tetragonal intermetallic HfTiRh in P4/mmm
functional: r2SCAN meta-GGA
E_f: -0.6 eV/atom

monoclinic intermetallic Ca3Ag3Sn in C2/m
functional: r2SCAN meta-GGA
mean Bader charge on calcium atoms: 1.38 e
mean Bader charge on silver atoms: -1.11 e
mean Bader charge on tin atoms: -0.79 e

cubic intermetallic TiFeRuRh in F-43m
functional: r2SCAN meta-GGA
local magnetic moment on Fe: 3.47 μ_B
local magnetic moment on Ru: 0.79 μ_B
local magnetic moment on Rh: 0.61 μ_B

orthorhombic BaTiOF4 in Pbcm
functional: r2SCAN meta-GGA
mean Bader basin volume V_Bader of Ba: 23.2 Å^3
mean Bader basin volume V_Bader of Ti: 6.6 Å^3
mean Bader basin volume V_Bader of O: 13.7 Å^3
mean Bader basin volume V_Bader of F: 13.6 Å^3

C14H11ClN2O4S in P21
functional: r2SCAN+rVV10
number of electrons in occupied 2p states per N atom: 4.1
occupied N 2p band center relative to the valence band maximum: -5.01 eV
number of electrons in occupied 3p states per S atom: 1.6
occupied S 3p band center relative to the valence band maximum: -7.51 eV
number of electrons in occupied 3p states per Cl atom: 5.1
occupied Cl 3p band center relative to the valence band maximum: -3.07 eV

monoclinic C5H12AlN in P2_1/c
functional: r2SCAN+rVV10
formation energy relative to the convex hull: 210 meV per atom
atomization energy per atom: 4.12 eV/atom
density ρ: 1.16 g cm⁻³

orthorhombic Ra(OH)Cl in Pnma
functional: r2SCAN meta-GGA
mean Bader charge on radium atoms: 1.66 e
mean Bader charge on oxygen atoms: -1.36 e
mean Bader charge on hydrogen atoms: 0.52 e
mean Bader charge on chlorine atoms: -0.83 e

tetragonal intermetallic CaZnAl3 in I-4m2
functional: r2SCAN meta-GGA
plasma frequency: 4.72 eV
rms Fermi velocity ⟨v_F²⟩^(1/2): 9.48 ×10⁵ m/s
figure of merit ρ0λ: 22.4 ×10⁻¹⁶ Ω m²
minimum plasma energy ħω_p: 2.87 eV
largest principal plasma frequency: 5.42 eV
best-axis ρλ: 17.5 ×10⁻¹⁶ Ω m²

orthorhombic intermetallic CaCu3Al5 in Cmcm
functional: r2SCAN meta-GGA
Fermi-level DOS projected onto Ca 3d orbitals (per eV per Ca atom): 0.35
Fermi-level DOS projected onto Cu 3d orbitals (per eV per Cu atom): 0.072
Fermi-level DOS projected onto Al 3p orbitals (per eV per Al atom): 0.30

monoclinic nickel arsenide Ni5As4 in C2/m
functional: r2SCAN meta-GGA
product of resistivity and electron mean free path along the least favourable axis: 18.6 ×10⁻¹⁶ Ω m²

hexagonal intermetallic CePtIn in P-62m
functional: r2SCAN meta-GGA
magnitude of the spin contribution to the cerium magnetic moment in the presence of SOC: 0.85 μ_B
net spin moment with SOC: 0.92 μB per formula unit

tetragonal intermetallic Sc8Rh in I4/mmm
functional: r2SCAN meta-GGA
interband ε2 at 3 eV: 8.5
interband ε2 at 5 eV: 5.5

LiScSe2 in R-3m
functional: r2SCAN meta-GGA
Sc–Se nearest-neighbor distance: 2.71 Å
Li–Se nearest-neighbor distance: 2.78 Å

monoclinic thallium strontium fluoride Tl2SrF8 in C2/m
functional: r2SCAN meta-GGA
electron effective mass for density of states calculations: 0.45 m0
Nc at room temperature: 7.5e+18 cm^-3
energy difference between the first and second conduction bands: 2.20 eV
effective mass of a hole (m*h): 10 m0
hole DOS mass mdh: 20 m0
valence band effective density of states Nv at room temperature: 2.3e+21 cm^-3

monoclinic lithium lanthanum plutonium selenide Li3La2PuSe6 in C2/m
functional: r2SCAN+rVV10
local magnetic moment on Pu: 4.81 μ_B

tetragonal silver tin diselenide (AgSnSe2) in P4/mmm
functional: r2SCAN meta-GGA
density of states at the Fermi energy including spin-orbit interaction: 0.50 per eV per atom